amorphous InGaZnO4 (cooled at 3 K/ps), Ga atom (neighbours O at 1.85, 1.91, 2.00, 2.01 and 2.06 Å; nearest metal In at 3.03 Å; 2.21 Å from the defect) at interstitial H (charge 0; as H on metal; nearest metals Zn at 1.8 Å, Ga at 2.2 Å, Zn at 2.4 Å, Zn at 2.6 Å and Ga at 2.7 Å)
functional: LAK on r²SCAN geometries
remark: a learned potential made the glass; this form is never the stable one in HSE06
s-orbital spin population in the atom's PAW sphere: -0.005 electrons
spin-up minus spin-down p occupancy of the atom's PAW sphere: -0.007 electrons
l = 2 spin population in the atom's PAW augmentation sphere: 0.001 electrons

a-SiO₂ (4.1 Si-CH₃/nm²), C atom (in C2H4; bonded to 2 H and C, and to Si of the surface) of reacted C2H4 (turned into C3H7 (with CH3 from the slab, on Si)), adsorption density 0.69 nm⁻²
functional: r²SCAN ΔSCF on r²SCAN+rVV10 geometries
remark: not checked against measurements; one small patch, and a learned potential made the glass; other products may be lower
C 1s BE shift (reference: C attached to C and 2 H in C₂H₄ vapor): -1.49 eV
C 1s chemical shift in the initial-state approximation, referenced to carbon bonded to 2 H and one C in the free C₂H₄ molecule: -0.33 eV
core-hole screening contribution to the C 1s binding energy shift with respect to C bound to 2 H and another C in gaseous C₂H₄: -1.16 eV